Calculated properties

We ran HSEsol on a tetragonal Ba1 Ca1 Zn1(101) slab (P4/nmm, no. 129) (slab thickness = 11.1 Å) (remark: doubtful: it includes the strain energy of another functional's geometry) and found that its surface energy σ is 0.59 J/m². We ran HSE06 on a hexagonal Cu1 Ga1 Zr1(112̄0) slab (P6̄m2, no. 187) (slab thickness = 6.2 Å) (remark: doubtful: it includes the strain energy of another functional's geometry) and found that its surface energy σ is 1.92 J/m². We ran HSE06 on the (100) surface of wurtzite-derived Mg2SbN3 (Cmc21) (5.1 Å film) and found that its surface energy σ is 1.36 J/m². When a tetragonal Ir1 W1(110) slab (P4/mmm, no. 123) (slab thickness = 11.7 Å) is calculated with HSE06 (remark: doubtful: it includes the strain energy of another functional's geometry), the surface energy σ is 3.87 J/m².